Q: What does SevenNet-0+D3(BJ) (machine-learned potential) give for Tl3Ga3S3Te2Se (P31m)?
A: The single-crystal elastic constant C44 is 4.11 GPa and the ν_VRH is 0.391.

Q: What does r2SCAN meta-GGA give for Rb2Be2Br5Cl (Cm)?
A: The avg. NN distance (Cl) is 2.051 Å and the avg. NN distance (Br) is 2.168 Å.

Task: estimate the RPA@r2SCAN result for MoP (P6_3/mmc).
Answer: formation enthalpy -0.6 eV per atom

Task: estimate the HSE06 hybrid DFT result for CaZn2Ga4 (I4/mmm).
Answer: lowest ω_opt(Γ) (< 0 if imaginary) -32.60 1/cm

Task: estimate the DFT (PBEsol) result for Cs2Rb2TeHI (Imm2).
Answer: volume 43 Å^3/atom

Task: estimate the DFT (PBEsol) result for LaPtGe3 (I4mm).
Answer: density of states within about 0.2 eV of the Fermi energy 0.264 states/eV per atom, G_VRH 42.05 GPa, VRH Young's modulus 111.6 GPa, single-crystal elastic constant C11 158.9 GPa, single-crystal elastic constant C12 87.34 GPa and single-crystal elastic constant C13 79.39 GPa

Task: estimate the r2SCAN meta-GGA result for LaSc5Al4 (P4/mmm).
Answer: density of states within about 0.2 eV of the Fermi energy 0.531 states/eV per atom

Q: What does PBEsol+D3(BJ) give for Li2SrTiO4 (I-42m)?
A: The hole conductivity effective mass (directional harmonic mean) is 2.605 m_e, the G_VRH is 43.33 GPa, the VRH Young's modulus is 112.6 GPa, the single-crystal elastic constant C11 is 199.9 GPa and the single-crystal elastic constant C12 is 59.37 GPa.

Task: estimate the HSE06 hybrid DFT result for FeC2N2SeS (Cm) (remark: not the ground state).
Answer: calculated E_gap 2.5 eV

Task: estimate the DFT (PBEsol) result for Ge6Se5Te (C2/m).
Answer: volume 22 Å^3/atom

Q: What does HISS give for In3Ga2Al2Sb7 (I-4m2)?
A: The bulk modulus B0 is 55 GPa.

Task: estimate the GW (G0W0 from HSE06) result for ordered ZnS0.25Se0.75 (P3m1) (-0.5% biaxial strain in the (0001) plane).
Answer: calculated direct band gap 3.050 eV

Q: What does Hartree-Fock give for ScAsO4 (I4_1/a)?
A: The single-crystal elastic constant C44 is 69.48 GPa, the ω_max(Γ) of the simulation cell is 944.5 1/cm, the ν_VRH is 0.287, the vL (polycrystal) is 7.846 km s⁻¹, the S-wave velocity of the polycrystalline material is 4.291 km s⁻¹ and the Debye temperature ΘD from the average sound velocity is 651.8 K.

Q: What does AM05 give for Zr2N2Se (P6_3/mmc) (-1% biaxial strain in the (0001) plane)?
A: The calculated direct band gap is 1.538 eV.

Q: What does r2SCAN meta-GGA give for InGa2Al3As4Sb2 (Cm) (+1.5% uniaxial strain along [100])?
A: The volume is 26 Å^3/atom.

Q: What does r2SCAN meta-GGA give for Zr2AlIn (Pmmm)?
A: The EPC constant λ is 0.443 and the 300 K electron mean free path is 6.361 nm.

Task: estimate the DFT (PBEsol) result for TiCoPdGa (I-4m2) (at 4 GPa).
Answer: density of states within about 0.2 eV of the Fermi energy 0.440 states/eV per atom and ⟨vF⟩ 1.976 10⁵ m/s

Q: What does PBEsol+DMFT give for Sc4NbV3Si4 (I-42m)?
A: The largest lasting magnetic moment of any d shell in the paramagnetic regime is 0.285 Bohr magnetons, the maximum instantaneous local moment of a d shell is 1.885 Bohr magnetons and the QP mass enhancement is 1.104.

Q: What does HSE03 give for TaNbSiGe (Pmm2)?
A: The volume is 16 Å^3/atom.

Task: estimate the DFT (PBEsol) result for Mg3Ir2ZnSi2 (P3m1) (remark: without LO-TO splitting).
Answer: top zone-centre optical mode 382 1/cm

Task: estimate the HSE06 hybrid DFT result for YGaCO (R-3m) (on the lattice of ScGaCO) (remark: without LO-TO splitting).
Answer: top zone-centre optical mode 776 1/cm

Q: What does N12 give for Ca2AlVO6 (Fm-3m)?
A: The bulk modulus B0 is 194 GPa.

Task: estimate the r2SCAN meta-GGA result for YCd2PO6 (R-3).
Answer: mass per unit volume 6.532 g/cm3, mean nearest-neighbor separation 1.877 Å, a-axis length 5.406 Å, unit cell dimension c 13.28 Å and mean distance d_avg of the 6 nearest atoms from the P site 1.728 Å

Q: What does r2SCAN meta-GGA give for Pb2ZnSSe2 (P3m1)?
A: The mass per unit volume is 5.957 g/cm3, the mean nearest-neighbor separation is 2.629 Å, the a-axis length is 4.031 Å, the unit cell dimension c is 26.54 Å and the mean distance d_avg of the 4 nearest atoms from the Pb site is 2.974 Å.

Task: estimate the DFT (PBEsol) result for CaAuInGa (C2/m) (at 4.5 GPa) (remark: without LO-TO splitting).
Answer: top zone-centre optical mode 224 1/cm

Task: estimate the DFT (PBEsol) result for TiMoRu6 (P4/mmm) (remark: without LO-TO splitting).
Answer: top zone-centre optical mode 230 1/cm

Task: estimate the BEEF-vdW result for Sc3PdGa3Ge2 (P-62m).
Answer: volume 18 Å^3/atom

Task: estimate the BLYP result for CdSnAsSb (R3m) (+3% uniaxial strain along [0001]).
Answer: volume 36 Å^3/atom

Q: What does r2SCAN meta-GGA give for HfAu4 (I4/m)?
A: The lowest ω_opt(Γ) (< 0 if imaginary) is 71.34 1/cm.

Q: What does r2SCAN meta-GGA give for RuIrNi2Al4 (Pmm2)?
A: The volume is 13 Å^3/atom.

Task: estimate the DFT (PBEsol) result for Ti3MoRu2 (P4/mmm).
Answer: formation enthalpy -0.5 eV per atom

Task: estimate the DFT (PBEsol) result for TaTi2Ni6Al3 (Immm).
Answer: density of states within about 0.4 eV of the Fermi energy 0.742 states/eV per atom, G_VRH 57.80 GPa, VRH Young's modulus 157.3 GPa, ω_max(Γ) of the simulation cell 332.9 1/cm, E_mix (ref. TiNi2Al and TaNi2Al, both Fm-3m) 0.640 meV/atom and ν_VRH 0.361